Relaxed structures from a DFT study of H at the Σ5 (210)[001] symmetric tilt grain boundary in bcc W

They can include metastable forms and reference structures, such as a clean host or a free molecule. Learned potentials proposed many of the starting structures, and made any amorphous part.

A bicrystal and its third vector (HW146), relaxed in r2SCAN:
147
Lattice="12.676 0 0.0029 0 7.0861 0.0048 0.006 0.0178 26.4817" pbc="T T T"
W 3.169 1.662 0.001
W 10.772 1.758 0.14
W 0.669 1.754 0.318
W 5.543 4.138 1.034
W 2.364 4.175 1.057
W 8.752 4.185 1.052
W 11.906 4.214 1.066
W 7.131 6.472 1.427
W 4.013 6.429 1.457
W 10.298 6.396 1.516
W 0.83 6.364 1.566
W 5.563 1.446 2.294
W 8.791 1.418 2.393
W 2.384 1.4 2.483
W 11.904 1.383 2.52
W 0.801 3.533 3.138
W 3.968 3.549 3.103
W 10.34 3.549 3.122
W 7.161 3.552 3.091
W 5.571 5.705 3.704
W 8.739 5.697 3.744
W 2.398 5.685 3.768
W 11.906 5.68 3.789
W 0.814 0.698 4.534
W 3.993 0.702 4.482
W 7.152 0.708 4.457
W 10.317 0.702 4.512
W 2.398 2.838 5.239
W 5.57 2.841 5.182
W 8.74 2.84 5.209
W 11.906 2.839 5.261
W 0.815 4.968 5.916
W 3.985 4.969 5.882
W 7.152 4.97 5.87
W 10.322 4.971 5.901
W 5.57 0.007 6.579
W 8.738 0.005 6.603
W 2.4 7.085 6.628
W 11.906 7.082 6.656
W 3.985 2.118 7.33
W 7.152 2.12 7.317
W 0.814 2.116 7.362
W 10.321 2.119 7.35
W 2.404 4.249 8.023
W 5.569 4.248 7.971
W 11.907 4.245 8.047
W 8.735 4.251 7.996
W 3.979 6.387 8.72
W 7.153 6.39 8.701
W 0.814 6.379 8.774
W 10.328 6.384 8.75
W 5.569 1.41 9.445
W 2.402 1.392 9.486
W 8.736 1.403 9.465
W 11.907 1.381 9.536
W 0.825 3.534 10.137
W 4.002 3.541 10.113
W 10.305 3.539 10.127
W 7.139 3.555 10.099
W 5.564 5.705 10.71
W 2.453 5.673 10.84
W 8.716 5.691 10.763
W 11.902 5.61 10.91
W 3.963 0.699 11.713
W 7.165 0.727 11.667
W 0.815 0.616 11.798
W 10.334 0.652 11.768
W 2.416 2.906 12.185
W 5.57 2.884 12.176
W 8.707 2.911 12.178
W 11.886 2.993 12.193
W 6.98 5.349 12.928
H 11.924 0.183 13.008
W 4.413 5.355 13.089
W 9.47 5.395 13.258
W 1.891 5.339 13.376
W 11.989 5.366 13.585
W 0.771 2.924 14.307
W 3.93 2.93 14.292
W 10.324 2.94 14.303
W 7.144 2.966 14.277
W 5.553 0.637 14.672
W 8.679 0.682 14.706
W 2.389 0.716 14.759
W 11.869 0.789 14.875
W 7.129 5.674 15.543
W 3.893 5.7 15.63
W 10.302 5.73 15.733
W 0.78 5.743 15.768
W 5.526 3.567 16.331
W 8.72 3.573 16.346
W 2.344 3.573 16.366
W 11.882 3.599 16.39
W 0.781 1.448 17.042
W 3.947 1.424 16.987
W 7.115 1.416 16.952
W 10.285 1.444 17.027
W 5.534 6.413 17.702
W 8.692 6.42 17.731
W 2.371 6.421 17.76
W 11.871 6.426 17.791
W 7.115 4.281 18.429
W 0.78 4.287 18.51
W 3.946 4.282 18.453
W 10.286 4.289 18.489
W 5.533 2.153 19.115
W 8.698 2.157 19.133
W 2.365 2.155 19.151
W 11.87 2.159 19.169
W 3.948 0.033 19.845
W 7.115 0.031 19.822
W 0.78 0.044 19.904
W 10.285 0.041 19.881
W 2.364 5.004 20.598
W 5.532 5.003 20.563
W 8.7 5.007 20.58
W 11.871 5.007 20.615
W 3.949 2.873 21.241
W 7.116 2.876 21.219
W 0.778 2.878 21.3
W 10.282 2.877 21.275
W 5.533 0.734 21.946
W 2.356 0.738 22
W 8.706 0.738 21.971
W 11.872 0.745 22.025
W 3.95 5.72 22.712
W 7.117 5.716 22.693
W 10.285 5.733 22.74
W 0.777 5.741 22.778
W 5.547 3.569 23.342
W 2.38 3.584 23.377
W 8.683 3.584 23.359
W 11.863 3.588 23.392
W 3.964 1.435 24
W 7.118 1.42 23.96
W 10.232 1.453 24.089
W 0.785 1.481 24.187
W 5.517 6.399 24.915
W 8.725 6.431 24.965
W 2.335 6.466 25.024
W 11.893 6.507 25.054
W 0.805 4.173 25.448
W 3.983 4.211 25.424
W 7.118 4.248 25.417
W 10.271 4.221 25.43
W 5.682 1.789 26.164
W 8.255 1.792 26.339
